DFT results

1. polar tetragonal (P4mm) PbZr0.5Ti0.5O3(001) slab between the (001) faces of two short-circuited silver electrodes, 16 cation planes thick, ending in (Zr,Ti)O2 below and PbO above, ordered alloy, fcc Ag strained to fit the film, single domain, polarized away from the top interface: RPBE on r2SCAN+rVV10 geometries (remark: the same calculation in HSE06 missed its lab check; an interface reacted; a band edge may be pinned at the Fermi level) electron barrier (interface that the polarization points away from) 1.41 eV, electron barrier (interface that the polarization points toward) 0.19 eV, hole barrier (interface that the polarization points away from) 1.09 eV, hole barrier (interface that the polarization points toward) 2.31 eV
2. zinc blende AsGa, substitutional Be impurity at the Ga site paired with an As monovacancy (Be(Ga)–V(As)), charge +1, spin 1/2, about Cs symmetry, nucleus: Ga with 4 As at 2.45 to 2.47 Å, 4.04 Å from the atom with the most spin: r2SCAN on HSE06 geometries (remark: this charge is never the stable one) net spin on the atom (in its Voronoi cell) 0.018 electrons
3. Ta (space group Im-3m), Ge on Ta's site next to a vacancy of Ta, in the lowest form on its migration path: RPBE (remark: the same calculation in PBEsol missed its lab check) lowest principal value of the elastic dipole (positive if it expands the crystal) -13.7 eV, middle principal value of the elastic dipole (positive if it expands the crystal) -13.7 eV, highest principal value of the elastic dipole (positive if it expands the crystal) -13.3 eV
4. Au3Hf (space group Pmmn), orientation-averaged, single crystal, fully diffuse surfaces, a < b: PBEsol + a Boltzmann size-effect model (remark: not checked against measurements; its bulk resistivity comes from a calculation that missed its lab check) thin-film resistivity at 295 K (5 nm thick) 38.4 μΩ cm, thin-film resistivity at 295 K (10 nm thick) 30.2 μΩ cm, thin-film resistivity at 295 K (20 nm thick) 25.9 μΩ cm, thin-film resistivity at 295 K (50 nm thick) 23.4 μΩ cm
5. atomically adsorbed hydrogen on Cl-covered NiSi2(111) (Si-terminated, initial Cl coverage 5.2 per nm²), A = 1.15 nm²: rev-vdW-DF2 (remark: this method missed its lab check on clean surfaces) formation energy (against H2(g)) -0.19 eV, change in adsorption energy from the clean surface (positive if weaker) 0.10 eV
6. lanthanum diffusion along the Σ11 (113)[1-10] symmetric tilt grain boundary in face-centered cubic rhodium: PBEsol (remark: the same calculation in r2SCAN missed its lab check) migration barrier of the pair of substitutional La and a vacancy on Rh sites (along [1-10]) 3.18 eV, migration barrier of the pair of substitutional La and a vacancy on Rh sites (along [33-2]) 3.68 eV
7. a-Nb2O5, reaction Nb-O + H2S → Nb-SH + H-O of one molecule with one Nb-O bond, initial state with the molecule next to one 3.39 Å bond chosen for a low-lying saddle point, target Nb bound to 5 O, departing O bound to 2 Nb at 113° and 134° from the bond: r2SCAN+rVV10 (remark: a learned potential made the glass; other bonds change too) distance from the attacked Nb to the leaving O 3.40 Å, distance from the attacked Nb to the molecule's S 2.89 Å, distance from the molecule's S to the transferred H 1.35 Å, distance from the leaving O to the transferred H 3.97 Å
8. HI adsorbed on Mo(110) precovered with 1.1 PhMe per nm², 1.75 nm² cell: r2SCAN+rVV10//rev-vdW-DF2 (remark: the same calculation in rev-vdW-DF2 missed its lab check on clean surfaces) adsorption energy (negative if bound) -0.92 eV
9. MoF6 on clean AlN(10-10), molecular adsorption, coverage 1.08 nm⁻²: HSE06-D3//r2SCAN+rVV10 (remark: not checked against measurements; the gap nearly closes, so it's sensitive to the cell and method; at best metastable, as a reacted form is lower in r2SCAN+rVV10) adsorption energy (negative if bound) -3.03 eV
10. Ir(acac)3* + O* → Ir(CH3C(O)CHC(CH2)O)(acac)2* + OH* on Ir(100), acac: acetylacetonate: rev-vdW-DF2 (remark: the barrier may be too low, as DFT didn't follow the whole path) C-H distance in the transition state (breaking bond) 1.56 Å, H-O distance in the transition state (forming bond) 1.09 Å, magnitude of the transition state's imaginary frequency (rigid slab) 368 cm-1, net Bader charge on the adsorbate in the transition state -1.03 e, zero-point correction to the forward barrier -0.11 eV
11. amino-functionalized (001) facet of monoclinic-phase HfO2, carrying 3.8 NH2 bridges and 3.8 OH bridges per nm², F atom (bonded to Hf of the surface; accepting an H bond from N; one of 2 alike) of reacted ClF3 (split into ClF (with no bond to the surface) and 2 × F (on Hf)), adsorbed at an areal density of 0.95/nm²: PBEsol ΔSCF on r2SCAN+rVV10 geometries (remark: its lab check passed, but had no case like this; the surface is metastable, as it has a lower form; other products may be lower) core-level F 1s binding energy (from the vacuum level of the adsorbate-free surface, calibrated to one measured line) 688.10 eV
12. the aqueous cleavage of the Si-Si bond of SiF3-SiH2PH2 (a cluster model of phosphorus-doped silicon) by water, 3 further explicit waters, in pure water, associative path: ωB97M-V/C-PCM//B3LYP-D4 (remark: this method missed its lab check) Gibbs energy of the reactant complex relative to the separated reactants (25 °C) 23.3 kJ/mol, Gibbs energy of the first transition state relative to the separated reactants (Si-O forms and H transfer, 25 °C) 51.3 kJ/mol, Gibbs energy of the intermediate relative to the separated reactants (adduct, 25 °C) 23.9 kJ/mol, Gibbs energy of the second transition state relative to the separated reactants (Si-Si breaks and H transfer, 25 °C) 101.6 kJ/mol, Gibbs energy of the product complex relative to the separated reactants (25 °C) -88.9 kJ/mol